diamond cubic Si (Fd-3m), N on Si's site, charge 0, C3v symmetry | r²SCAN | N–Si separation averaged over 3 neighbours of the defect's nitrogen atom (64-site supercell, single-k-point sampling) 1.855 Å | total spin moment m_spin 1 Bohr magnetons